First-principles data

Compound	Space group	Case	Method	Remark	Result
Cl atom elimination from GaCl2(OH) upon gas-phase electron capture to leave the GaCl(OH)⁻ anion	-	-	r²SCAN-D4//ωB97X-D3(BJ)	not checked against measurements	thermochemical threshold at 0 K 1.59 eV
amorphous In-Ga-Zn oxide (In:Ga:Zn = 3:2:1)	-	O atom (bonded to 2 Ga and 1 Zn at 1.85 to 1.97 Å), defect-free, quenched sample 1	HSE06 on r²SCAN geometries	such values missed their lab check; a learned potential made the glass	oxygen-17 quadrupolar coupling C_Q 3.85 MHz
*CH3C → *CH3 + *C on β-Mo2N(001) (Mo/N-terminated)	-	-	optB88-vdW//rev-vdW-DF2	the same calculation in rev-vdW-DF2 missed its lab check	forward barrier Ea,fwd, referenced to the adsorbed reactant 0.79 eV
an adlayer of CH3O on Ru(10-15)	-	1.35 nm² cell	r²SCAN+rVV10//rev-vdW-DF2	-	ΔEf per adsorbate at θ = 10.3 nm⁻² (ref. CH4(g), H2O(g), H2(g)) 0.66 eV; ΔEf per adsorbate at θ = 11.1 nm⁻² (ref. CH4(g), H2O(g), H2(g)) 0.81 eV
the gas-phase dissociative ionization e⁻ + ZnMe(Me-amd) → Zn(Me-amd) + CH3⁺ + 2 e⁻	-	Me-amd: N,N'-dimethylacetamidinato	PBE0-D3(BJ)//ωB97X-D3(BJ)	not checked against measurements	thermochemical threshold at 0 K 13.05 eV
surface-fluorinated rutile-type SnO2(110) with an areal F density of 9.3 nm⁻²	-	ligand transfer F* + AlCl(CH3)2 → CH3* + AlFCl(CH3), which hands CH3 to a top Sn atom (originally bonded to 5 O and 1 F), simulation cell with a 1.29 nm² cross-section parallel to the surface	rev-vdW-DF2//r²SCAN+rVV10	not checked against measurements; its electronic state is in doubt; sensitive to the slab's thickness	energy of adsorption before the reaction step (negative if bound) -1.74 eV
thermal ALD growth of CoAl (Co(acac)2 → Al(CH3)3 → H2) on CoAl(110) with Al/Co termination	-	doses: 10 Pa for 2 s then 100 Pa for 10 s then 100 Pa for 10 s, with 5 s purges, acac: acetylacetonate	a mean-field microkinetic model on r²SCAN+rVV10//rev-vdW-DF2 (worse than guessing on published processes)	this model missed its lab check; the model has no sink for the precursor's carbon, so any that stays limits growth; the precursor may be bound too weakly, as this method favours another spin; the slab's lower magnetic state isn't used; no growth of CoAl, with solid Al4C3 favoured; that may be false, as this functional puts deposition too far uphill; not yet steady	net Al deposition per ALD cycle at 300 °C 0.19 atoms/nm²; net Co deposition per ALD cycle at 300 °C 0.00 atoms/nm²
gaseous WO2S	-	name: dioxosulfidotungsten	ωB97M-V without VV10//ωB97X-D3(BJ)	-	permanent dipole moment (PDM) 4.71 D
P in place of one Ti atom 4.2 Å below the Al-terminated γ-TiAl(110) surface	-	indices of the four-atom cell	r²SCAN+rVV10 on rescaled rev-vdW-DF2 geometries	the same calculation in rev-vdW-DF2 missed its lab check on pure metals; the slab may have a lower magnetic state	energy change on replacing one titanium atom with phosphorus drawn from gaseous PH3 less 3/2 H2, the removed atom going to solid titanium -0.27 eV
F atom elimination from SbFCl2 upon gas-phase electron capture to leave the SbCl2⁻ anion	-	-	CCSD(T)//ωB97X-D3(BJ)	not checked against measurements; a ground state's spin is unsure	thermochemical threshold at 0 K 2.80 eV
NiAl	#221	stretched along [211], otherwise unconstrained	RPBE	-	true tensile stress at 15% strain 12.8 GPa; true tensile stress at 17.5% strain 13.6 GPa; true tensile stress at 20% strain 14.1 GPa; true tensile stress at 22.5% strain 13.8 GPa
(-111)-oriented monoclinic HfO2 after surface hydroxylation (2.3 × 10¹⁴ terminal and 2.3 × 10¹⁴ bridging OH groups/cm²)	-	C atom (bonded to 3 H and C; 1.6 Å above the adsorbate-free surface's top heavy atom) of intact adsorbed ZnEt2, at a coverage of 0.76/nm²	PBEsol ΔSCF on r²SCAN+rVV10 geometries	its lab check passed, but had no case like this	C 1s XPS peak position on a binding-energy scale zeroed at the adsorbate-free surface's vacuum level and calibrated with one measured line 289.48 eV
Cu (111), bare	-	reaction Ru(EtCp)2 → C14H17Ru* + H* (by C-H scission; Ru(EtCp)2 = bis(ethylcyclopentadienyl)ruthenium) at a full inhibitor layer of 1,3-dimethylimidazol-2-ylidene (bound by IMe → C5H7N2* + ½ H2; 3.4 per nm²), less one molecule per cell,, cell footprint 1.48 nm²	optB88-vdW//r²SCAN+rVV10	not checked against measurements	reaction energy to the adsorbed products, relative to the separated reactants 0.12 eV
gaseous ZnEt(SMe)	-	name: ethyl(methanethiolato)zinc	CCSD(T)//ωB97X-D3(BJ)	not checked against measurements	vertical ionisation energy (VIE) 8.70 eV; adiabatic IE 8.53 eV; AEA 0.02 eV; VDE (anion) 0.97 eV
β-Si3N4	P63/m	Ge on Si's site next to a vacancy of Si, charge -1, spin 1/2, about C1 symmetry, nucleus: Si with 4 N at 1.69 to 1.75 Å, 1.69 Å from the atom with the most spin	PBEsol on HSE06 geometries	the isotropic part lacks core polarization	Si-29 contact hyperfine constant 19.7 MHz; ²⁹Si dipolar hyperfine coupling T (A∥ = a_iso + 2T) -1.09 MHz
amorphous In-Ga-Zn oxide (In:Ga:Zn = 3:1:2)	-	O atom (bonded to 4 In; 3.24 Å from the defect) at interstitial H (charge +1; as a hydroxyl; nearest metals In at 2.6 Å, In at 2.6 Å, In at 2.7 Å, In at 3.1 Å and In at 3.3 Å)	r²SCAN	such values missed their lab check; a learned potential made the glass	oxygen-17 quadrupolar coupling C_Q 1.65 MHz; electric-field-gradient (EFG) asymmetry η 0.77